- B2 cobalt monosilicide, (111) facet, outermost layer a half-occupied layer of Co, subsurface Si: r²SCAN γ_surf 1.38 J m-2
- Ba₂LaAlSe₅ (space group Cmc2₁), (010) facet, outermost layer Se, subsurface Se: r²SCAN+rVV10 γ_surf 0.57 J m-2
- BaSnO₂ (space group P2₁/c), (100) facet, outermost layer O, subsurface Sn and O: r²SCAN γ_surf 0.46 J m-2
- antifluorite dilithium selenide, (110) facet, outermost layer Li₂Se, subsurface Li₂Se: r²SCAN γ_surf 0.49 J m-2
- Ba₂Cu₂CrF₁₂ (space group P-1), (1-10) facet, outermost layer F, subsurface F, F and Cu: r²SCAN γ_surf 0.40 J m-2
- La4Cu3MoO12 (space group P21/m), (100) surface, ending in 4 O over 2 Cu: r²SCAN γ_surf 0.62 J m-2
- Pd₂In₃ (space group P-3m1), (0001) facet, outermost layer In, subsurface Pd: r²SCAN γ_surf 1.06 J m-2
- CsSmZnTe₃ (space group Cmcm), (010) facet, outermost layer Cs, subsurface 2 Te: r²SCAN+rVV10 γ_surf 0.30 J m-2
- Fe₃Ge₂ (space group R-3m), (01-12) facet, outermost layer Fe, subsurface Ge: r²SCAN γ_surf 1.45 J m-2
- SbTeSe (space group C2/m), (100) facet, outermost layer Te, subsurface Se: r²SCAN+rVV10 γ_surf 0.35 J m-2
- Y2Pt (space group Pnma), (001) surface, ending in Y over Pt: r²SCAN γ_surf 1.03 J m-2
- BaAg (space group Pnma), (001) facet, outermost layer Ag, subsurface Ba: r²SCAN γ_surf 0.45 J m-2
- FeCo₃ (space group P4/mmm), (102) facet, outermost layer FeCo₃, subsurface FeCo₃: r²SCAN γ_surf 2.46 J m-2
- Ag2SiS3 (space group P21/c), (001) surface, ending in half a plane of Ag over 2 S, Ag, S, 2 Si, S, Ag, 2 S, 2 Ag and 2 S: r²SCAN γ_surf 0.22 J m-2
- HfTaSn (space group I4/mmm), (110) facet, outermost layer a half-occupied layer of Ta, subsurface HfSn: r²SCAN γ_surf 1.75 J m-2
- lithium iodate (LiIO₃) (space group Pna2₁), (010) facet, outermost layer O, subsurface O: r²SCAN γ_surf 0.38 J m-2
- AuScO2 (space group R-3m), (01-12) surface, ending in O over AuSc: r²SCAN γ_surf 0.82 J m-2
- lithium hexafluorotantalate (LiTaF₆) (space group R-3), (11-26) facet, outermost layer F, subsurface 2 F: r²SCAN γ_surf 0.22 J m-2
- Ge₃O₄ (space group Pbam), (110) facet, outermost layer Ge, subsurface O: r²SCAN γ_surf 0.29 J m-2
- MgFeCrO₄ (space group Imma), (110) facet, outermost layer a half-occupied layer of Mg, subsurface 2 O: r²SCAN+U γ_surf 1.48 J m-2
- ordered SnTe₀.₂Se₀.₈ (space group I4), (100) facet, outermost layer Se, subsurface Sn: r²SCAN+rVV10 γ_surf 0.35 J m-2
- LaCeBr4 (space group P2/m), (10-1) surface, ending in half a plane of Br over half a plane of Ce, half a plane of Br and LaBr2: r²SCAN+rVV10 γ_surf 0.25 J m-2
- LaPt (space group Cmcm), (010) facet, outermost layer La, subsurface Pt: r²SCAN γ_surf 0.83 J m-2
- Co2B2O5 (space group P-1), (10-1) surface, ending in O over CoB: r²SCAN+U γ_surf 0.68 J m-2
- CrB-type ThCo, (010) facet, outermost layer Th, subsurface Co: r²SCAN γ_surf 0.97 J m-2
- TmNiGe₂ (space group Cmcm), (010) facet, outermost layer Ge, subsurface Tm: r²SCAN γ_surf 1.55 J m-2
- YZnSn (space group P6₃/mmc), (10-10) facet, outermost layer 0.5 Y (out of 2 Y), subsurface Zn (out of ZnSn), Sn (out of ZnSn), 1.5 Y (out of 2 Y) and ZnSn: r²SCAN γ_surf 1.40 J m-2
- TiNbC₂ (space group P4/mmm), (100) facet, outermost layer a half-occupied layer of NbC, subsurface TiC: r²SCAN γ_surf 2.44 J m-2
- La₂RuRh₃As₄ (space group P-4m2), (112) facet, outermost layer RhAs, subsurface La₂RuRhAs₂: r²SCAN γ_surf 1.05 J m-2
- Y₃Au₂ (space group P4/mbm), (100) facet, outermost layer a half-occupied layer of Y, subsurface Au: r²SCAN γ_surf 1.16 J m-2
- La2Ni2Zn (space group Immm), (001) surface, ending in La over Ni2Zn: r²SCAN γ_surf 0.94 J m-2
- TbNiAl₂ (space group Cmcm), (010) facet, outermost layer Tb, subsurface 2 Al: r²SCAN γ_surf 1.42 J m-2